Calculated properties

According to AM05, Li3Ag2Cu (Amm2) (remark: doubtful: it includes the strain energy of another functional's geometry) has an energy of mixing from Ag5Cu and Li5Cu in the Amm2 structure of -125.7 meV/atom.